Computed values

With SevenNet-0 (machine-learned potential), we obtain for BaSrGa2Sn2 (P4mm) an energy of formation of -0.46 eV per atom.
With DFT-LDA, we obtain for Sr$_2$AgGa (P4/mmm) (remark: doubtful) a density of states within about 0.2 eV of the Fermi level of 0.658 states/eV per atom and a mean Fermi velocity of 4.138 10⁵ m/s.
With r²SCAN, we obtain for AgCu$_7$ (Fm$\bar{3}$m) an energy of formation of 0.07 eV per atom.
Calculations on Ti4CN3 (P-3m1) with GGA-PBEsol yield a density of states within about 0.2 eV of the Fermi level of 0.341 states/eV per atom, a shear modulus (Hill average) of 161.5 GPa, a Young's modulus (Hill average) of 407.1 GPa, an elastic constant C11 of 553.9 GPa, an elastic constant C12 of 164.2 GPa and an elastic constant C13 of 120.1 GPa.
With PBEsol+DMFT, we obtain for TaMo$_2$Si$_6$ (C222) a largest lasting moment of a d shell in the paramagnet of 0.124 μB, a largest instantaneous moment of a d shell of 1.697 μB and a mass enhancement of the quasiparticles of 1.065.
Calculations on K$_2$Li$_4$AsSb (Pmm2) with GGA-PBEsol yield a mean electron mass of 0.23 electron masses.
With DFT-LDA, we obtain for ScTaO4 (I-4m2) a mean electron mass of 0.46 electron masses.
With DFT-LDA, we obtain for Y$_4$Ru$_3$In (P4/mmm) an energy of formation of -0.34 eV per atom.